Calculated properties

r²SCAN with HSE06 band edges run on luzonite Ga3AlAs4, W interstitial defect, ordered alloy (remark: a lower state may be missing) finished: zero-phonon line energy E_ZPL for capture of a hole by the defect with charge 0 = 0.88 eV, relaxation energy for hole capture in charge state 0 = 0.14 eV, mean phonon energy ħω for hole capture at q = 0 = 26 meV, lower bound on the Huang–Rhys factor S for hole capture in charge state 0 = 5.6, classical barrier height E_b for nonradiative h⁺ capture at q = 0 = 0.94 eV, free-to-bound emission linewidth at room temperature (hole capture in charge state 0) = 0.21 eV
r²SCAN on HSE06 geometries run on α-aluminium oxide (R-3c), Hf substituting for Al adjacent to Hf substituting for Al, charge -1, spin 1/2, about Ci symmetry, nucleus: Al with 6 O at 1.84 to 2.00 Å, 2.91 Å from the atom with the most spin, mean of 2 alike finished: ²⁷Al nuclear quadrupole coupling constant (NQCC) = 2.62 MHz, atomic spin population (Voronoi partitioning) = 0.003 electrons
RPBE run on cobalt (Co) (Fm-3m), tensile axis ∥ [100], all other σ_ij = 0 (remark: the same calculation in PBEsol missed its lab check; in PBEsol an instability sets in before the peak) finished: ideal tensile strength (ITS, first local maximum in true stress) = 32.6 GPa
r²SCAN+rVV10 run on cluster of 6 Zn atoms on Si(111) with each top Si atom bonded to one CH3, most stable configuration found, no reaction with the surface (remark: this method missed its lab check; may include a change of the surface itself; a larger cell may hold a lower, longer shape) finished: E_b/n relative to isolated adatoms (positive = attractive) = 0.35 eV, single-atom removal energy, referenced to an isolated adatom on the surface = 0.45 eV, energy per atom relative to the bulk metal = 1.23 eV, E_bind per atom, free-atom reference (positive = stable) = 0.46 eV, E_4 + E_2 − E_N (adsorbed clusters, N the total number of atoms) = 0.67 eV, E_3 + E_3 − E_N (adsorbed clusters, N the total number of atoms) = 1.00 eV
transition-state theory on HSE06-D3(BJ)//r²SCAN+rVV10 with a ωB97M-V cluster correction run on β-Si3N4(0001) with 6.0 Cl and 6.0 NH per nm², etch step (*N)2(*NH)SiCl + HF(g) + H2O(g) → (*N)2(*NH)SiF + HCl(g) + H2O(g) (HF replacing Cl, with H2O as the proton's relay), 1.50 nm² cell (remark: r2SCAN+rVV10 missed its lab check on barriers) finished: common logarithm of the rate coefficient in s⁻¹ for crossing the barrier from the adsorbed state at 25 °C = -13.2, common logarithm of the rate coefficient in s⁻¹ for crossing the barrier from the adsorbed state at 250 °C = -2.9, common logarithm of the rate coefficient in s⁻¹ for crossing the barrier from the adsorbed state at 600 °C = 2.4
one-shot HSE06 on r²SCAN+rVV10 orbitals and geometries run on a free-standing (100) film of 6 cation layers cut from polar orthorhombic (Pca21) ZrO2, polar axis c, 1×2 cell, bare, doped with 1 Be for Zr and 1 O vacancy per 51 Å² cell, dopants in the second cation layer (remark: not checked against measurements) finished: E_sol per Be (wurtzite BeO → monoclinic ZrO2) = 1.332 eV per Be
DD-PBE0 on HSE06 geometries run on tetragonal SrTiO3 (I4/mcm), Cd on Ti's site, charge -1, spin 1/2, about C1 symmetry, nucleus: Cd with 6 O at 2.14 to 2.22 Å, part of the defect, 4.38 Å from the atom with the most spin (remark: this charge is never the stable one; some of the distortion may be the host's own) finished: atomic spin population (Voronoi partitioning) = 0.030 electrons
rev-vdW-DF2 run on bare Rh(111), ordered monolayer of the carboxylic acid C7HF5O2 (R-COOH → RCOO* + ½ H2, R = pentafluorophenyl), 2.68 molecules per nm², 1 per cell (remark: this kind of calculation missed its lab check) finished: SAM thickness (uncoated surface's top atom to molecules' top atom, H atoms excluded) = 8.4 angstrom
HSE run on cubic gallium antimonide, Ga-on-Sb antisite, net magnetization 0 μB (q = 0), 1 μB (q = -1) (remark: the spin is unsure; depends on the cell's size) finished: mass-weighted structural difference ΔQ = (Σ m_i ΔR_i²)^½ between charge states 0 and -1 = 1.04 amu^½ Å, ΔR_max between charge states 0 and -1 = 0.04 angstrom
transition-state theory on RPBE//r²SCAN+rVV10 run on otherwise H-covered Ge(001) with a (2×1) reconstruction, reaction GeCl3* + H* → GeCl2* + HCl(g) (elimination from an adsorbed fragment; the group's Cl leaves with the other site's H) at neighbouring atoms of two dimers in one row (Ge-GeCl3 and Ge-H), A = 2.56 nm² per surface cell (remark: not checked against measurements; its electronic state is in doubt; the products lie above the transition state) finished: decadic logarithm of the kinetic constant for passing over the barrier, k in s⁻¹, at 300 °C = -0.8, decadic logarithm of the kinetic constant for passing over the barrier, k in s⁻¹, at 400 °C = 1.5, decadic logarithm of the kinetic constant for passing over the barrier, k in s⁻¹, at 500 °C = 3.1
r²SCAN run on amorphous indium gallium oxide with an atomic In:Ga ratio of 2:1, Ga atom (bonded to 4 O; 3.93 Å from the defect) at an O vacancy holding two H (charge +2; as one H on metal and a hydroxyl; the missing O was bonded to 1 In and 2 Ga; nearest metals Ga at 1.8 Å, Ga at 2.0 Å, In at 2.6 Å, In at 3.3 Å and In at 3.3 Å) (remark: not checked against measurements; a learned potential made the glass; includes a lasting rearrangement of the glass; without the cell's charged background, about 0.2 eV higher per unit of positive charge; with the core hole its sign may differ) finished: initial-state Ga 1s core-level binding energy shift relative to the Ga average in the defect-free film = -0.07 eV, change in the atom's initial-state Ga 1s binding energy on introducing the defect = -0.09 eV
r²SCAN run on amorphous Ga-Zn oxide (Ga:Zn = 1:1), Zn atom (bonded to 4 O at 1.90 to 1.99 Å), defect-free, quenched sample 6 (remark: such values missed their lab check; a learned potential made the glass) finished: ⁶⁷Zn quadrupolar coupling constant C_Q = -9.7 MHz, quadrupolar asymmetry = 0.67
r²SCAN on HSE06 geometries run on monoclinic HfO2 (P21/c), Nb on Hf's site next to Zr on Hf's site, charge -1, spin 1, about C1 symmetry, nucleus: O with 1 Zr at 1.99 Å, 1 Hf at 2.07 Å and 1 Nb at 2.12 Å, 2.12 Å from the atom with the most spin (remark: in a test radical the isotropic part was over 25% off the all-electron value) finished: a_iso(¹⁷O) = -0.28 MHz, anisotropic part b of the ¹⁷O hyperfine interaction (A∥ = a_iso + 2b) = -1.19 MHz
DFT-LDA run on antipolar orthorhombic (Pbca) HfO2 with Sr on 6.25% of the cation sites and compensating vacancies on 3.12% of the O sites, clamped to the polar phase's (111) plane at 0% biaxial strain, in its own lowest orientation, one quasi-random Hf30Sr2O62 cell (remark: not checked against measurements) finished: energy referenced to the polar Pca21 film = -24.6 meV per formula unit
r²SCAN run on a-InGaZnO4 cooled at a rate of 270 × 10¹² K/s, O atom (bonded to 2 Ga and 2 Zn; 3.68 Å from the defect) at interstitial H (charge -1; as a hydroxyl; nearest metals Zn at 2.3 Å, Zn at 2.4 Å, In at 3.0 Å, Ga at 3.0 Å and In at 3.0 Å) (remark: such values missed their lab check; a learned potential made the glass; metals trap two of the electrons, and in HSE06 such forms are almost never as stable as charge +1) finished: ¹⁷O NMR quadrupolar coupling parameter C_Q = -3.01 MHz, quadrupolar asymmetry = 0.42
binary-encounter-Bethe (BEB) theory on G0W0 levels//ωB97X-D3(BJ) run on gaseous IrOBr4, name: tetrabromooxoiridium (remark: not checked against measurements) finished: peak electron-impact total ionization cross section (TICS) = 23.9 Å², electron energy E_max at peak ionization cross section = 66 eV
r²SCAN+rVV10 run on vacancy-compensated Tb-doped Hf0.5Zr0.5O2 (monoclinic, P21/c) with 6.25% Tb on cation sites and 1.56% vacancies on O sites, 0 GPa, Hf15Zr15Tb2O63 quasirandom supercell, single configuration finished: effective number of nearest neighbors of O = 3.4, mean bond length around O = 2.138 angstrom
ωB97M-V//ωB97X-D3(BJ) run on gas-phase reaction Hf(CH3O)(MeCp)2(CH3) + SiH(NH2)3 → HfH(MeCp)2(CH3) + Si(NH2)3(OCH3), second reactant: a molecular model of a hydride on nitride; surface modeled: silicon nitride (remark: not checked against measurements; the saddle lies below the separated products; part of the path wasn't followed, so the barrier may be higher) finished: Δ‡H at 298 K referenced to the separated reactants (singlet reaction path) = 11.3 kJ/mol
r²SCAN run on a Si dangling bond (backed by two Si and one Ge) near the interface of SiO2 on Si0.5Ge0.5(001) strained to Si, 0.8 Å into the Si0.5Ge0.5 from interface 2, total charge 0, reaction: Si-H + NH3 → Si-NH2 + H2 (remark: one path at one site in one model; may include a change elsewhere in the stack; not checked against measurements) finished: E_TS − E_IS = 1.04 eV, backward barrier = 1.08 eV, energy of the final state relative to the initial state = -0.04 eV
RPBE//rev-vdW-DF2 run on CH2C* dissociation to CHC* and H* on NiSi(010) with mixed Ni/Si termination (indexed with b < a < c) finished: activation energy from the adsorbed reactant = 1.50 eV
r²SCAN run on a-In–Ga–Zn–O with cation ratio In:Ga:Zn = 1:4:1, 102 O atoms, quenched sample no. 7, free of defects (remark: not checked against measurements; a learned potential made the glass) finished: mean initial-state ΔE_B(O 1s) for the 3 sites with 2 In + 1 Ga coordination (zero at the mean of all O sites) = 0.07 eV, mean initial-state ΔE_B(O 1s) for the 4 sites with 2 In + 2 Ga coordination (zero at the mean of all O sites) = 0.34 eV, average initial-state O 1s binding energy shift of the 6 atoms coordinated by 2 In, 1 Ga and 1 Zn relative to the overall O average = 0.08 eV, mean initial-state ΔE_B(O 1s) for the 17 sites with 1 In + 2 Ga coordination (zero at the mean of all O sites) = -0.10 eV, average initial-state O 1s binding energy shift of the 6 atoms coordinated by 1 In, 2 Ga and 1 Zn relative to the overall O average = 0.28 eV, average initial-state O 1s binding energy shift of the 10 atoms coordinated by 1 In, 1 Ga and 1 Zn relative to the overall O average = -0.39 eV
GGA-PBEsol run on rutile germanium oxide, C substituting for O, charge state -1, 1 unpaired electron finished: smallest eigenvalue of the on-site force-constant matrix of C = 6.3 eV/Å², on-site force constant of C along the intermediate principal axis = 26.6 eV/Å², maximum principal value of the onsite force-constant tensor Φ_ii of the carbon atom = 40.3 eV/Å²
HSE run on cubic gallium(III) phosphide, Cd substituting for Ga adjacent to Cd substituting for Ga, charge -1, spin 1/2, about C2v symmetry, nucleus: Ga with 4 P at 2.30 to 2.37 Å, 2.3 Å from the atom with the most spin, mean of 2 alike (remark: the isotropic part lacks core polarization) finished: ⁶⁹Ga A-tensor eigenvalue of least magnitude = -43.0 MHz, gallium-69 hyperfine parameter along the principal axis of second-strongest coupling = -43.0 MHz, gallium-69 hyperfine parameter along the principal axis of strongest coupling = -46.5 MHz
HSE06 on r²SCAN geometries run on a-In–Ga–Zn–O with cation ratio In:Ga:Zn = 1:1:4, Zn atom (bonded to 4 O; 3.64 Å from the defect) at an O vacancy with one H 3.0 Å away (charge -1; as H on metal; the missing O was bonded to 1 In and 2 Zn; the metals nearest to the vacant site are In at 1.5 Å, Zn at 1.7 Å, Zn at 2.6 Å, Ga at 3.1 Å and Zn at 3.1 Å) (remark: such values missed their lab check; a learned potential made the glass; metals trap two of the electrons, and in HSE06 such forms are almost never as stable as charge +1) finished: ⁶⁷Zn quadrupolar coupling constant C_Q = 24.7 MHz